Computed values

gas-phase dissociation Zr(NMe2)(OH)2 → Zr(NMe2)(OH) + OH by PBE0-D3(BJ)//ωB97X-D3(BJ) (remark: not checked against measurements; a ground state's spin is unsure) -> bond dissociation energy D_0 5.62 eV
monoclinic (P21/c) HfO₂ supercell with 6.25 Al atoms per 100 cation sites and 1.56 compensating vacancies per 100 O sites, with the dopants filling consecutive cation planes stacked along [001] of the polar phase, Hf₃₀Al₂O₆₃ supercell, cell shape and volume relaxed to zero stress by DFT (r2SCAN) (remark: not checked against measurements) -> average ion-clamped dielectric constant ε_∞ 4.44